[PBEsol on HSE06 geometries] wurtzite GaN (P63mc), O on N's site next to a vacancy of N, charge +1, spin 1/2, about Cs symmetry, nucleus: N with 4 Ga at 1.93 to 1.97 Å, 3.61 Å from the atom with the most spin, mean of 2 alike: ¹⁴N Fermi contact hyperfine constant = 14.2 MHz, ¹⁴N anisotropic hyperfine constant b (A∥ = a + 2b) = 1.01 MHz, ¹⁴N quadrupole coupling constant e²qQ/h = -0.43 MHz, spin density integrated over the atom's Voronoi cell = 0.025 electrons
[r2SCAN on HSE06 geometries] AlN, hafnium-vacancy pair (Hf_Al–V_N), charge -1, spin 1/2, about C1 symmetry, nucleus: N with 4 Al at 1.87 to 1.96 Å, 3.53 Å from the atom with the most spin, mean of 2 alike (remark: in a test radical the isotropic part was over 25% off the all-electron value): ¹⁴N Fermi contact hyperfine constant = 26.9 MHz, ¹⁴N anisotropic hyperfine constant b (A∥ = a + 2b) = 2.67 MHz
[r2SCAN on HSE06 geometries] h-BN, beryllium-vacancy pair (Be_B–V_B), at the measured lattice, charge -1, spin 1/2, about C1 symmetry, nucleus: N with 3 B at 1.43 to 1.44 Å, 2.39 Å from the atom with the most spin (remark: in a test radical the isotropic part was over 25% off the all-electron value): ¹⁴N Fermi contact hyperfine constant = 13.6 MHz, ¹⁴N anisotropic hyperfine constant b (A∥ = a + 2b) = 2.81 MHz